Q: What does PBE+D3(BJ) give for aluminum chloride (C2/m) (+1.5% biaxial strain in the (001) plane, other dimensions held)?
A: The mean nearest-neighbour distance is 2.343 Å, the shortest bond length from Cl to its first coordination sphere is 2.343 Å and the distance from Cl to its farthest first-shell neighbor is 2.344 Å.

Q: What does DFT (r2SCAN) give for a two-dimensional (2D) nanosheet of Hf2S3Se?
A: The mean nearest-neighbour distance is 2.559 Å, the thickness d from the bottommost to the topmost atom is 3.021 Å, the lattice parameter a is 3.670 Å, the cell length b is 6.354 Å and the average Hf-site bond length (6 nearest neighbors) is 2.573 Å.

Q: What does DFT-PBEsol give for a sheet of TiTaS2Te2 (on the lattice of HfTaS2Te2)?
A: The mean nearest-neighbour distance is 2.557 Å, the thickness d from the bottommost to the topmost atom is 3.708 Å and the average Ti-site bond length (6 nearest neighbors) is 2.658 Å.

Q: What does DFT (r2SCAN) give for Pd3Au3Sn2 (R-3m) (on the lattice of Co3Au3Sn2)?
A: The mean nearest-neighbour distance is 2.633 Å and the avg. 1NN shell distance (Pd site) is 2.780 Å.

Q: What does DFT-PBE give for Sn5Sb (Cm) (+3.38% shear strain between [010] and [100])?
A: The mean nearest-neighbour distance is 3.074 Å, the shortest bond length from Sn to its first coordination sphere is 3.062 Å and the distance from Sn to its farthest first-shell neighbor is 3.249 Å.

Task: estimate the DFT (r2SCAN) result for lead zirconate (P4mm).
Answer: mean nearest-neighbour distance 2.140 Å, lattice parameter a 4.138 Å and average Zr-site bond length (5 nearest neighbors) 2.071 Å

Q: What does rev-vdW-DF2 give for Ge4SSe3 (Pm) (+1% uniaxial strain along [010], other dimensions held)?
A: The mean nearest-neighbour distance is 2.540 Å, the shortest bond length from S to its first coordination sphere is 2.429 Å and the distance from S to its farthest first-shell neighbor is 2.516 Å.

Q: What does DFT-PBE give for Ti3VO8 (C2/m) (+5.4% shear strain between [010] and [100])?
A: The mean nearest-neighbour distance is 1.930 Å, the shortest bond length from V to its first coordination sphere is 1.896 Å and the distance from V to its farthest first-shell neighbor is 1.965 Å.

Task: estimate the DFT-PBEsol result for In4SbAlN6 (P3m1) (on the lattice of In4GaAlN6).
Answer: mean nearest-neighbour distance 2.048 Å and average Sb-site bond length (4 nearest neighbors) 2.194 Å

Task: estimate the DFT-PBEsol result for palladium(II) fluoride (P4_2/mnm) (on the lattice of NiF2).
Answer: mean nearest-neighbour distance 1.926 Å and average Pd-site bond length (6 nearest neighbors) 1.999 Å

Task: estimate the DFT-PBEsol result for Cs2InCoF6 (Fm-3m).
Answer: mean nearest-neighbour distance 2.280 Å and average In-site bond length (6 nearest neighbors) 2.326 Å

Task: estimate the DFT-PBEsol result for Li2HfMoO6 (R3) (-1.5% uniaxial strain along [0001], other dimensions held).
Answer: mean nearest-neighbour distance 1.932 Å, shortest bond length from O to its first coordination sphere 1.843 Å and distance from O to its farthest first-shell neighbor 2.168 Å